Calculated properties

[r2SCAN+rVV10] monoclinic C14H14MnN2O5S2 (C2/c): local magnetic moment on Mn = 4.26 Bohr magnetons
[r2SCAN+U] trigonal YFePoO6 (P-31c): avg. Bader charge (Y) = 2.35 e, avg. Bader charge (Fe) = 1.94 e, avg. Bader charge (Po) = 3.02 e, avg. Bader charge (O) = -1.22 e
[r2SCAN] Ag4ZnIn (C2/m): shortest Ag–Zn distance = 2.66 angstrom, shortest Ag–In distance = 2.83 angstrom
[HSE06] rhombohedral CaIrF6 (calcium iridium fluoride) (R-3): theoretical smallest direct gap = 2.20 eV
[r2SCAN+SOC] CsCuS (Pnma): valence-band spin splitting Δv = 0.00 meV, linear spin-splitting coefficient for holes = 0.00 eV Å, conduction band spin-splitting energy = 0.00 meV, CB spin-splitting coefficient α = 0.00 eV Å
[r2SCAN] cubic Fr2NaIrF6 (francium sodium iridium fluoride) (Fm-3m): avg. Bader charge (Fr) = 0.94 e, avg. Bader charge (Na) = 0.92 e, avg. Bader charge (Ir) = 1.69 e, avg. Bader charge (F) = -0.75 e
[r2SCAN] orthorhombic intermetallic La2FeCo2 (Immm): N_5d(EF) of La in states/(eV·La atom) = 0.68, N_4f(EF) of La in states/(eV·La atom) = 0.078, N_3d(EF) of Fe in states/(eV·Fe atom) = 0.61, N_3d(EF) of Co in states/(eV·Co atom) = 0.62
[r2SCAN] Ca2NpN3 (C2/m): shortest Np–N distance = 2.28 angstrom, shortest Ca–N distance = 2.43 angstrom